Within DFT-LDA, Mg2Pb (Fm-3m, No. 225) is found to have a softest optical mode frequency at q = 0 (negative if unstable) of 178.6 1/cm.

Within DFT (PBEsol), B2 ScRu (Pm-3m, No. 221) is found to have a total EPC strength λ of 0.424 and an electronic mean free path ℓ at 300 K of 9.403 nm.

In the lab, ZnF2 (P42/mnm) at ambient pressure shows a density of 5 g/cm³ (298 K). In the lab, ZnF2 (rutile, P42/mnm) at ambient pressure shows a = 4.72, c = 3.14 Å. Within DFT (PBEsol), rutile ZnF2 (at p = 3 GPa) is found to have a cell parameter a of 4.668 Å, a lattice constant c of 3.117 Å, a crystallographic density D_x of 5.056 g cm⁻³, a mean nearest-neighbour (NN) spacing of 2.002 Å, a minimum first-shell distance around F of 2.002 Å and a maximum distance from F to its first-shell neighbors of 2.029 Å.

Within DFT (PBEsol), Cs2AgSbCl6 double perovskite (Fm-3m, No. 225) is found to have a static dielectric constant ε_0 of 13.1.